Simulation summary

Ta-doped Σ5 (310)[001] symmetric tilt grain boundary in bcc Mo, sitting substitutionally on Mo positions, solute excess counted as 6.37 solute atoms per nm² by r²SCAN + Landauer transport (remark: this method missed its lab check on pure metals' clean boundaries; the solute hardly binds there; the solute's site lies off the boundary plane; may not be converged) => specific resistance added to the clean boundary's 0.181 fΩ m², specific resistance 0.849 fΩ m², mean electron reflection probability 51.0 %, Landauer conductance per area 0.6012 ×10¹⁵ S/m²